When K6 O7 Ti2 in P21/c, no. 14 is calculated with DFT-r2SCAN, the gap slope with pressure is 128 meV/GPa, the calculated gap slope with log volume is -4.67 eV, the calculated least direct gap slope with log volume is -4.56 eV and the hydrostatic bulk modulus is 36.4 GPa.
When O6 Pt2 Sn1 in C2/m, no. 12 is calculated with r2SCAN+rVV10, the gap slope with pressure is 8.0 meV/GPa, the calculated gap slope with log volume is -0.46 eV, the calculated least direct gap slope with log volume is 0.73 eV and the hydrostatic bulk modulus is 57.0 GPa.
When TbCuS2 in P21/c is calculated with DFT-r2SCAN (remark: 4f levels left out), the gap slope with pressure is 2.3 meV/GPa, the calculated gap slope with log volume is -0.20 eV, the calculated least direct gap slope with log volume is -0.20 eV and the hydrostatic bulk modulus is 87.3 GPa.
When K2RuCl6 in C2/m is calculated with r2SCAN+rVV10, the gap slope with pressure is -32.3 meV/GPa, the calculated gap slope with log volume is 0.68 eV, the calculated least direct gap slope with log volume is 0.65 eV, the log moment slope with log volume is 0.14 and the hydrostatic bulk modulus is 21.0 GPa.
When Mn1 O5 P1 V1 in P-1, no. 2 is calculated with r2SCAN+U, the gap slope with pressure is -12.1 meV/GPa, the calculated gap slope with log volume is 1.01 eV, the calculated least direct gap slope with log volume is 1.59 eV, the log moment slope with log volume is 0.08 and the hydrostatic bulk modulus is 83.6 GPa.
We ran r2SCAN+rVV10 on Ba1 Cu1 S4 Ta1 in P21/m, no. 11 and found that its gap slope with pressure is -93.5 meV/GPa, its calculated gap slope with log volume is 3.02 eV, its calculated least direct gap slope with log volume is 2.43 eV and its hydrostatic bulk modulus is 32.3 GPa.
We ran r2SCAN+U on Ce1 Li1 O12 P4 in C2/c, no. 15 and found that its gap slope with pressure is 1.9 meV/GPa, its calculated gap slope with log volume is -0.11 eV, its calculated least direct gap slope with log volume is -0.08 eV, its log moment slope with log volume is 0.00 and its hydrostatic bulk modulus is 54.6 GPa.
We ran r2SCAN+U on Ni1 O4 Pd1 Zn1 in Imma, no. 74 and found that its gap slope with pressure is -3.0 meV/GPa, its calculated gap slope with log volume is 0.53 eV, its calculated least direct gap slope with log volume is 0.51 eV, its log moment slope with log volume is -0.04 and its hydrostatic bulk modulus is 175 GPa.
When C4H4CuN4O6 in Pmna, no. 53 is calculated with r2SCAN+rVV10, the gap slope with pressure is 6.7 meV/GPa, the calculated gap slope with log volume is -0.18 eV, the calculated least direct gap slope with log volume is -0.28 eV, the log moment slope with log volume is 0.10 and the hydrostatic bulk modulus is 26.8 GPa.
When Ba4YCo3O12 in Cm is calculated with r2SCAN+U, the gap slope with pressure is -19.2 meV/GPa, the calculated gap slope with log volume is 2.30 eV, the calculated least direct gap slope with log volume is 2.05 eV, the log moment slope with log volume is 0.92 and the hydrostatic bulk modulus is 119 GPa.
When Ba3 N4 W1 in Pbca, no. 61 is calculated with DFT-r2SCAN, the gap slope with pressure is 13.4 meV/GPa, the calculated gap slope with log volume is -0.64 eV, the calculated least direct gap slope with log volume is -0.70 eV and the hydrostatic bulk modulus is 47.5 GPa.
We ran DFT-r2SCAN on Cu1 F6 Ge1 in P21/c, no. 14 and found that its gap slope with pressure is -13.6 meV/GPa, its calculated gap slope with log volume is 0.64 eV, its log moment slope with log volume is 0.01 and its hydrostatic bulk modulus is 47.2 GPa.
When F2 O1 Zr1 in Pnna, no. 52 is calculated with DFT-r2SCAN, the gap slope with pressure is 21.1 meV/GPa, the calculated gap slope with log volume is -0.52 eV, the calculated least direct gap slope with log volume is -0.50 eV and the hydrostatic bulk modulus is 24.7 GPa.
When Cl3 Co1 Rb1 in P63/mmc, no. 194 is calculated with r2SCAN+U+rVV10, the gap slope with pressure is -65.9 meV/GPa, the calculated gap slope with log volume is 1.57 eV, the calculated least direct gap slope with log volume is 1.57 eV, the log moment slope with log volume is 0.05 and the hydrostatic bulk modulus is 23.8 GPa.
When tetragonal SnF2 is calculated with DFT-r2SCAN, the gap slope with pressure is -40.6 meV/GPa, the calculated gap slope with log volume is 0.60 eV, the calculated least direct gap slope with log volume is 0.10 eV and the hydrostatic bulk modulus is 14.8 GPa. When SnF2 (monoclinic, C2/c) is measured, the bulk modulus is 17.19 GPa (single crystal, 293 K, adiabatic, Hill average of single-crystal constants, ultrasonic pulse).
When Ba3CuTi2O8 in C2/m is calculated with DFT-r2SCAN, the gap slope with pressure is -16.7 meV/GPa, the calculated gap slope with log volume is 1.36 eV, the calculated least direct gap slope with log volume is 1.42 eV, the log moment slope with log volume is -0.05 and the hydrostatic bulk modulus is 81.3 GPa.
We ran DFT-r2SCAN on Ge2 La6 Ni1 S14 in P3, no. 143 and found that its gap slope with pressure is -19.3 meV/GPa, its calculated gap slope with log volume is 1.22 eV, its calculated least direct gap slope with log volume is 1.21 eV, its log moment slope with log volume is -0.02 and its hydrostatic bulk modulus is 63.2 GPa.
We ran r2SCAN+rVV10 on C7H7N2O8Pr in P-1 (remark: 4f levels left out) and found that its gap slope with pressure is 31.6 meV/GPa, its calculated gap slope with log volume is -0.81 eV, its calculated least direct gap slope with log volume is -0.80 eV and its hydrostatic bulk modulus is 25.7 GPa.
When Ba1 Ca1 O3 Pd1 in C2/m, no. 12 is calculated with DFT-r2SCAN, the gap slope with pressure is -4.8 meV/GPa, the calculated gap slope with log volume is 0.49 eV, the calculated least direct gap slope with log volume is -1.16 eV and the hydrostatic bulk modulus is 102 GPa.
We ran DFT-r2SCAN on Ba2 Ge1 O4 in Pnma, no. 62 and found that its gap slope with pressure is 39.4 meV/GPa, its calculated gap slope with log volume is -2.44 eV, its calculated least direct gap slope with log volume is -2.44 eV and its hydrostatic bulk modulus is 61.9 GPa.
When Nb2 Ru3 Sn2 in R3m, no. 160 is calculated with DFT-r2SCAN, the gap slope with pressure is -3.1 meV/GPa, the calculated gap slope with log volume is 0.63 eV, the calculated least direct gap slope with log volume is 0.74 eV and the hydrostatic bulk modulus is 204 GPa.
We ran r2SCAN+rVV10 on C13H6O4S5 in Cm, no. 8 and found that its gap slope with pressure is -117 meV/GPa, its calculated gap slope with log volume is 1.39 eV, its calculated least direct gap slope with log volume is 1.58 eV and its hydrostatic bulk modulus is 11.9 GPa.
When Y2Ru2O7 in Fd-3m is calculated with DFT-r2SCAN, the gap slope with pressure is -3.5 meV/GPa, the calculated gap slope with log volume is 0.73 eV, the calculated least direct gap slope with log volume is 0.73 eV, the log moment slope with log volume is 0.38 and the hydrostatic bulk modulus is 208 GPa.
We ran r2SCAN+rVV10 on Li3 P1 Se4 in P-43m, no. 215 and found that its gap slope with pressure is -193 meV/GPa, its calculated gap slope with log volume is 1.90 eV, its calculated least direct gap slope with log volume is 1.74 eV and its hydrostatic bulk modulus is 9.8 GPa.
When La1 O3 Sc1 in R-3c, no. 167 is calculated with DFT-r2SCAN, the gap slope with pressure is 5.4 meV/GPa, the calculated gap slope with log volume is -0.88 eV, the calculated least direct gap slope with log volume is -0.88 eV and the hydrostatic bulk modulus is 162 GPa.
When C3 Cl1 O3 Tc1 in I-43m, no. 217 is calculated with r2SCAN+rVV10, the gap slope with pressure is -35.0 meV/GPa, the calculated gap slope with log volume is 0.51 eV, the calculated least direct gap slope with log volume is 0.51 eV and the hydrostatic bulk modulus is 14.7 GPa.
We ran r2SCAN+rVV10 on Ba5 P3 in P63/mcm, no. 193 and found that its gap slope with pressure is 13.9 meV/GPa, its calculated gap slope with log volume is -0.43 eV, its calculated least direct gap slope with log volume is -0.86 eV, its log moment slope with log volume is 0.03 and its hydrostatic bulk modulus is 31.0 GPa.
We ran DFT-r2SCAN on CuHg2GaS4 in I-4 and found that its gap slope with pressure is 46.4 meV/GPa, its calculated gap slope with log volume is -3.25 eV, its calculated least direct gap slope with log volume is -3.25 eV and its hydrostatic bulk modulus is 70.0 GPa.
When ordered Mg0.5Cd0.5Te in R3m, no. 160 is calculated with r2SCAN+rVV10, the gap slope with pressure is 85.4 meV/GPa, the calculated gap slope with log volume is -3.46 eV, the calculated least direct gap slope with log volume is -3.46 eV and the hydrostatic bulk modulus is 40.5 GPa.
We ran r2SCAN+rVV10 on Cl4 Li1 Tl1 in C2/m, no. 12 and found that its gap slope with pressure is -70.1 meV/GPa, its calculated gap slope with log volume is 1.23 eV, its calculated least direct gap slope with log volume is 1.41 eV and its hydrostatic bulk modulus is 17.5 GPa.
We ran r2SCAN+U on Cu3 O4 Ti1 in P2/m, no. 10 and found that its gap slope with pressure is 7.4 meV/GPa, its calculated gap slope with log volume is -0.92 eV, its log moment slope with log volume is 0.14 and its hydrostatic bulk modulus is 123 GPa.
We ran r2SCAN+U on Ba7 Ca2 Cr2 Mn3 O20 in C2/m, no. 12 and found that its gap slope with pressure is -1.5 meV/GPa, its calculated gap slope with log volume is 0.15 eV, its calculated least direct gap slope with log volume is 0.14 eV, its log moment slope with log volume is 0.27 and its hydrostatic bulk modulus is 95.2 GPa.